When the (11-20) rhombohedral Er2GaAl3 surface (R-3m, #166) is calculated with DFT-r2SCAN, the surface energy is 1.52 J/m2.

When tetragonal Hf2Si (I4/mcm, #140) is calculated with DFT-PBEsol, the bulk modulus is 149 GPa.